First-principles data

CoIr2Ti4 in R-3m, No. 166 was studied in DFT-PBEsol, where its lowest Γ-point phonon frequency excluding acoustic modes (imaginary reported as negative) equals 92.14 1/cm.
Within DFT-PBEsol, Al6Au3Co in P3m1, No. 156 is found to have a volume of 16.2 A^3/atom.
The (010) surface of ScTiN in Pnma (9.4 Å film) was studied in DFT-PBEsol, where its density of states N(E) averaged over approximately E_F ± 0.2 eV equals 0.859 states/eV per atom.
A sheet of PtSSe in Pm (1 layer) was studied in DFT-PBEsol, where its EA equals 4.42 eV.
Al4GaN5 in I-4, No. 82 was studied in PET-OMat-S+D3(BJ) (machine-learned potential), where its volume equals 10.6 A^3/atom.
Within PET-OMat-S (machine-learned potential), YAgHfS4 in Imma is found to have an E_f of -1.47 eV atom⁻¹.
Within DFT-r2SCAN, the (110) surface plane of Al3RhRu2 in P4/mmm, No. 123 (6.3 Å thick layer) is found to have a density of states N(E) averaged over approximately E_F ± 0.2 eV of 0.676 states/eV per atom.
Within HSE12s, a neutral gallium vacancy defect in GaHf4N2Zn in P-6m2, No. 187 (calculated in a cell of 32 atoms) is found to have a density of states N(E) averaged over approximately E_F ± 0.4 eV of 0.355 states/eV per atom.
Within DFT-HSE06, HfO8Zr3 in I-42m, No. 121 is found to have a HfO2–ZrO2 mixing energy (P42/nmc endmembers as reference) of 0.664 meV atom⁻¹.
Within DFT-PBEsol, the (110) surface plane of Ag2BiSbSe4 in Imma, No. 74 (8.6 Å thick layer) is found to have a surface energy of 0.30 J/m².
A (010) film of Tl4InI5 (about 10 Å thick, with Ag for the outermost In) was studied in DFT-HSE06, where its computed minimum direct band gap equals 2.594 eV.
The (100) surface plane of germanium (Ge) in P43212, No. 96 (14.8-Å-thick slab passivated with hydrogen) was studied in LAK, where its computed minimum direct band gap equals 1.500 eV.
Within DFT-r2SCAN, I substituting for Se (site 1 of 2) in LaIr4Se8 in R-3m (1 in 16) is found to have a substitution energy of -0.30 eV.
Within DFT-HSE06, Hg2O7V2 in C2/m, No. 12 is found to have a median optical transition energy of 6.870 eV.
Within DFT-r2SCAN, a neutral Ba vacancy in NaBa3IrO6 in R-3c (44-atom cell, from the pure elements) (remark: doubtful: two programs disagree under PBEsol) is found to have an E_f of 5.51 eV.
Within DFT-PBEsol, a neutral O vacancy in FeCuO3 in R-3 (40-atom cell) (remark: not the ground state; doubtful: the moment doesn't fit the electron count, so bands are partly filled on this k-mesh) is found to have a total magnetization of the cell of 21.75 μ_B and a maximum spin magnetic moment on a single atom of 2.065 μ_B.
Within HLE16, the (10-10) surface of RbTlI2 in R-3m (4.3 Å film) is found to have an EA of 3.48 eV.
vacancy-ordered double perovskite Rb2TiCl6 in Fm-3m was studied in PET-OMat-S+D3(BJ) (machine-learned potential), where its E_f equals -2.11 eV atom⁻¹. In the lab, it shows a formation enthalpy of -1767 kJ/mol.
Within DFT (LDA), the (100) surface of AgInGeO4 in I-4 (13.5 Å film) (remark: doubtful: it includes the strain energy of another functional's geometry) is found to have a surface energy of 0.89 J/m².
Within r2SCAN+SOC, the (101) surface plane of Mg2ScY3 in P4/mmm, No. 123 (3.5 Å thick layer) (remark: doubtful: it includes the strain energy of another functional's geometry) is found to have a surface energy of 1.18 J/m².
A germanium atom occupying a tellurium lattice site in chalcopyrite copper aluminum telluride (substitution level 1/16) was studied in DFT-PBEsol, where its substitution energy equals 1.91 eV.
A neutral hydrogen vacancy defect (site 2 of 2) in BaBr2H4O2 in C2/c, No. 15 (36-atom host supercell, chemical potentials taken from the elemental phases) was studied in r2SCAN+D3(BJ), where its E_f equals 2.73 eV.
Within PBEsol+D3(BJ), B7P3As2Sb2 in R3m is found to have a computed energy of the lowest unoccupied state relative to the highest occupied state of 0.084 eV.
Within DFT-HSE06, a neutral tungsten vacancy defect (5-fold site) in CrO12TeW2 in P1, No. 1 (calculated in a cell of 32 atoms) is found to have a mean outward relaxation of the nearest neighbours around the defect of 0.025 angstrom and a maximum atomic displacement in the host lattice of 0.181 angstrom.